According to r2SCAN, NaSc6N2 (P3) has a volume of 21 Å³/atom.
At the r2SCAN level, YSc5ZrC4Sb2HF (R3m) shows a density of 5.09 g/cm³, an energy above competing phases of 85 meV/atom, a cohesive energy of 5.71 eV/atom and a states at Fermi level of 0.19 per eV per atom.
According to r2SCAN, Th4PdAu (I422) has a bulk modulus of 86 GPa.
At the r2SCAN+rVV10 level, Hg2CdBe3Te6 (Fdd2) shows a density of 6.52 g/cm³ and a cohesive energy of 2.81 eV/atom.
At the r2SCAN level, MgHfPd2Zn (C2/m) shows an energy of formation of -0.6 eV/atom.
According to r2SCAN, Nb2Au2C (P-3m1) has a volume of 16 Å³/atom.
According to r2SCAN, Sc2Fe3Si5 (P4/mnc) has an energy of formation of -0.5 eV/atom.
At the HSE06+D3 level, InSeBr (R3m) shows a calculated band gap of 2.3 eV.
According to r2SCAN, Fe2NiAl3 (P2/m) has a net moment of 0.0 μB/atom.
According to r2SCAN, K2ZrO2(O2) (Pbcn) has a density of 3.34 g/cm³, an energy above competing phases of 42 meV/atom and a cohesive energy of 4.99 eV/atom.
According to r2SCAN+U, Mn31SbO32 (Cm) (remark: the magnetic order is undecided) has a largest atomic moment of 4.27 μB, a magnetisation of 0.08 T, a size of the spin polarisation at Fermi level of 12 % and a lead of parallel spins over the best other order of -50 meV per magnetic atom.
At the PBEsol level, Cs3Sc8Th3Se16 (R-3m) shows a net moment of 0.0 μB/atom.
At the r2SCAN level, TiSiSb (P4/nmm) shows a shear modulus of 98 GPa and a Young's modulus of 229 GPa.
At the r2SCAN level, Y2GaIrW2O12 (P2_1) shows an energy of formation of -2.6 eV/atom.
According to r2SCAN, MgGeP2 (Pca2_1) has a volume of 22 Å³/atom.
According to r2SCAN+rVV10, rock-salt InSe has an energy of formation of -0.6 eV/atom. In experiments on InSe (phase not stated), the formation enthalpy is -0.6115 eV/atom (298.15 K).
According to r2SCAN+rVV10, MoGa31Sn7Sb16Te8Se (Cm) has an energy of formation of -0.1 eV/atom.
According to r2SCAN, against HSE06's band edges, the P_S defect in Zn2SiS4 (I-4) has a defect's donor level, below the conduction-band bottom of 2.80 eV, a dopant acceptor level above the valence-band top of 1.76 eV and a defect's deepest level, from the nearer band edge of 1.76 eV.
According to DD-RSH-CAM with spin-orbit coupling, spinel MgGa2O4 (Fd-3m) has a calculated excess of the least direct gap over the band gap by DD-RSH-CAM of 0.00 eV.
At the r2SCAN level, Th3GeSi4 (Amm2) shows a volume of 22 Å³/atom.
According to r2SCAN, Mn4Co4Rh4SnSb3 (P4mm) has a largest atomic moment of 3.80 μB, a magnetisation of 1.16 T, a size of the spin polarisation at Fermi level of 97 % and a lead of parallel spins over the best other order of 86 meV per magnetic atom.
At the r2SCAN level, Cu4Al3 (Cmcm) shows a net moment of 0.0 μB/atom.
At the r2SCAN+U level, La15Cu16AuO48 (Cm) shows a bulk modulus of 156 GPa.
According to r2SCAN+rVV10, KCa4Hg2GaC16 (P-3m1) has a shear modulus of 59 GPa and a Young's modulus of 144 GPa.